Computed values

VFeRuIr (space group Pmmm, No. 47) by r2SCAN + spin-orbit coupling => magnetocrystalline anisotropy coefficient 2.13 MJ/m³, E$_{MCA}$ 0.70 meV per magnetic atom
Ti$_{6}$IrSn (space group Pm$\bar{3}$, No. 200) by DFT-r2SCAN => Weiss temperature 28 K
HgGa$_{4}$As$_{4}$Se (space group R3m, No. 160), p-type transport by r2SCAN + spin-orbit coupling (remark: The undoped crystal's own electrons and holes change the coefficient by 10 μV/K or more up to 10¹⁸ per cm³ at 600 K and up to 10¹⁹ at 900 K, and the second set's often at heavier doping and lower temperature too. Those values, of which some even have their sign reversed, hang on the gap, and on giving electrons and holes the same relaxation time. r2SCAN usually makes a gap too narrow. HSE06 gives these bands a gap of 0.90 eV) => Seebeck coefficient at 900 K and a carrier concentration of 1e+18 cm⁻³ -65 μV/K
Cs6HgS4 (space group P63mc) by r2SCAN+rVV10 => EFG tensor eigenvalue V$_{zz}$ for Hg 2.31 ×10²¹ V/m², η$_{Q}$(Hg) 0.00, absolute value of eQV_zz/h at the mercury nucleus 21.6 MHz, highest ν$_{NQR}$(Hg) 10.8 MHz
BaCa$_{2}$Ir (space group Cmcm, No. 63), 193Ir Mössbauer effect by r2SCAN+rVV10 => Ir quadrupole splitting -2.23 mm/s, EFG tensor eigenvalue V$_{zz}$ for Ir -14.0 ×10²¹ V/m², η$_{Q}$(Ir) 0.46
trigonal BiPO$_{4}$(10$\bar{1}$0)/cubic AlAs(110) interface by r2SCAN+rVV10 => work of separation (WoS) 1.14 J/m², interfacial dipole -0.09 eV
K$_{2}$C$_{2}$O$_{4}$·H$_{2}$O (space group C2/c, No. 15), p-type transport by r2SCAN + spin-orbit coupling (remark: The holes are so heavy that they may hop rather than move in bands, which the calculation assumes) => maximum power factor per unit relaxation time (PF/τ) at 900 K 5.6 ×10¹⁰ W/(m K² s)
Ag$_{4}$SiO$_{4}$ (silver orthosilicate) (space group P4$_{2}$/n, No. 86), Si-site vacancy by DFT-HSE06 (remark: further charges may be stable) => ε(+/0) − E$_{v}$ 0.62 eV, E$_{c}$ − ε(+/0) 1.23 eV, ε(0/2-) − E$_{v}$ 1.05 eV, E$_{c}$ − ε(0/2-) 0.80 eV